Calculated properties

Within SevenNet-l3i5 (machine-learned potential), Ge2ZrTiO6 [P4/mmm, No. 123] is found to have a softest optical mode frequency at q = 0 (negative if unstable) of -278.2 1/cm.
AlBN2 [P3m1, No. 156] ([1-100], [11-20] shear strain component = +1.5%) was studied in PET-MAD-S 1.6 (machine-learned potential), where its softest optical mode frequency at q = 0 (negative if unstable) equals 317.3 1/cm.